Simulation summary

| Compound | Symmetry | Case | Method | Remark | Result |
|---|---|---|---|---|---|
| Hf2TiPd4As4 | No. 6 | p-type conduction | r²SCAN with spin–orbit coupling | The undoped crystal's own electrons and holes change the coefficient by 10 μV/K or more up to 10²⁰ per cm³ at 300 K, up to 10²¹ at 600 K and up to 10²¹ at 900 K, and the second set's often at heavier doping and lower temperature too. Those values hang on the overlap, and on giving electrons and holes the same relaxation time. r2SCAN can close a real gap. HSE06 gives these bands no gap | Seebeck coefficient α for a doping density of 1e+18/cm³ at 900 K 29 μV K⁻¹; Seebeck coefficient α for a doping density of 1e+19/cm³ at 900 K 30 μV K⁻¹; Seebeck coefficient α for a doping density of 1e+20/cm³ at 900 K 37 μV K⁻¹; Seebeck coefficient α for a doping density of 1e+21/cm³ at 900 K 66 μV K⁻¹ |
| Ag3BiS3 | No. 161 | p-type conduction | r²SCAN with spin–orbit coupling | The undoped crystal's own electrons and holes change the coefficient by 10 μV/K or more up to 10¹⁸ per cm³ at 900 K, and the second set's often at heavier doping and lower temperature too. Those values hang on the gap, and on giving electrons and holes the same relaxation time. r2SCAN usually makes a gap too narrow. HSE06 gives these bands a gap of 1.28 eV | Seebeck coefficient α for a doping density of 1e+18/cm³ at 900 K 347 μV K⁻¹; Seebeck coefficient α for a doping density of 1e+19/cm³ at 900 K 357 μV K⁻¹; Seebeck coefficient α for a doping density of 1e+20/cm³ at 900 K 177 μV K⁻¹ |
| C4H14CaN2O7 | No. 2 | p-type conduction | r²SCAN with spin–orbit coupling | - | Seebeck coefficient α for a doping density of 1e+18/cm³ at 900 K 771 μV K⁻¹; Seebeck coefficient α for a doping density of 1e+19/cm³ at 900 K 572 μV K⁻¹; Seebeck coefficient α for a doping density of 1e+20/cm³ at 900 K 374 μV K⁻¹; Seebeck coefficient α for a doping density of 1e+21/cm³ at 900 K 174 μV K⁻¹ |
| ScSnNbO6 | No. 102 | electrons in the conduction band | r²SCAN with spin–orbit coupling | - | Seebeck coefficient α for a doping density of 1e+18/cm³ at 900 K -687 μV K⁻¹; Seebeck coefficient α for a doping density of 1e+19/cm³ at 900 K -489 μV K⁻¹; Seebeck coefficient α for a doping density of 1e+20/cm³ at 900 K -294 μV K⁻¹; Seebeck coefficient α for a doping density of 1e+21/cm³ at 900 K -124 μV K⁻¹ |